Ag2Au5In3 [#15] | SOGGA | density of states within about 0.4 eV of the Fermi energy 0.307 states/eV per atom
AgCu2Sn4, (10-11)-oriented film, ≈7-Å-thick layer with the outermost Sn substituted by In, indices in the ordered crystal's lattice basis | hybrid DFT (HSE06) | computed VBM–CBM gap 0.0 eV
Pd8Pt2Sn [#2] | SOGGA11 | density of states within about 0.4 eV of the Fermi energy 1.188 states/eV per atom
TiRhGe, (11-20) film, about 9 Å thick (on the ordered crystal's own axes), with Co for the outermost Rh | DFT-PBEsol | magnetization M 0.2 Bohr magnetons per atom